AlN, Mo at the Al position (Mo(Al)), charge -1, spin 2, about C1 symmetry, nucleus: Al with 4 N at 1.86 to 1.91 Å, 3.13 Å from the atom with the most spin; DFT-HSE06 (remark: the isotropic part lacks core polarization); isotropic hyperfine parameter a for ²⁷Al 5.78 MHz; ²⁷Al dipolar hyperfine coupling b (A_∥ = a_iso + 2b) 0.45 MHz
corundum (Al₂O₃), complex formed by Y at the Al position and Zn at the Al position (Y(Al)–Zn(Al)), charge +1, spin 1, about C1 symmetry, nucleus: Al with 6 O at 1.83 to 2.01 Å, 1.89 Å from the atom with the most spin; r2SCAN on HSE06 geometries (remark: the isotropic part lacks core polarization); isotropic hyperfine parameter a for ²⁷Al -11.1 MHz; ²⁷Al dipolar hyperfine coupling b (A_∥ = a_iso + 2b) 0.46 MHz